DFT results

- (0001)-oriented Cu<sub>3</sub>Rh<sub>3</sub>Ir surface (space group P6<sub>3</sub>/m), 8.6 Å thick: HSE06 hybrid DFT work function 5.0 eV
- (100)-oriented MoTi<sub>2</sub>Ge<sub>2</sub> surface (space group P4/mbm), 13.2 Å thick: DFT-LDA work function 4.2 eV